DFT results

RPBE run on diffusion of the pair of substitutional Mg and a vacancy on Si sites along the (112)[1-10] symmetric tilt grain boundary in C11b WSi2 (remark: not checked against measurements) finished: segregation energy from the same defect in bulk WSi2 (negative if bound) = -1.94 eV